First-principles data

## Fe2Ni10AsP (I4/mmm)
GGA-PBEsol results
mixing energy relative to FeNi5P and FeNi5As in the P4/mmm structure: 7.693 meV/atom